crystal, symmetry, system, method, remark, result
FeRh2In, Fm-3m, -, DFT (PBEsol), -, V/N 14.6 Å^3/atom
MgGa2GeN4, I-42m, -, DFT (LDA), -, calculated band-gap energy 2.32 eV
ScGaN2, P-3m1, -, DFT (PBEsol), without LO-TO splitting, highest optical phonon frequency at Γ 677 cm⁻¹
SnCd2SSe2, P3m1, -, PET-MAD-S 1.6 (machine-learned potential), -, bulk elastic modulus 63 GPa
CsLiZrF6, P312, -, MS-PBEl, -, V/N 19.9 Å^3/atom
Ti6AuTe2, P-62m, -, DFT (PBEsol), -, calculated band-gap energy 0.00 eV
MnTe, Cmc21, -1.2% biaxial strain in the (100) plane, hybrid DFT (HSE06), -, magnetic moment per atom 0.00 μB per atom
2H-silver aluminum oxide, -, strained +2.25% in shear between [11-20] and [0001], DFT (r2SCAN), -, strain energy Es 0.339 meV/atom; shear stress 0.409 GPa
Ba2N2H, C2/c, -2% biaxial strain in the (001) plane, r2SCAN+SOC, -, V/N 20.3 Å^3/atom
Zn4SSe3, Cm, "-1.5% biaxial strain in the (001) plane, other dimensions held", DFT (LDA), -, "calculated direct gap Eg,dir 1.266 eV"
PbCd3Se2S2, C2, strained +4.5% in shear between [001] and [010], B3LYP, -, calculated band-gap energy 2.55 eV
V4SnB2Se, P-6m2, -, PET-MAD-S 1.6 (machine-learned potential), without LO-TO splitting, highest optical phonon frequency at Γ 655 cm⁻¹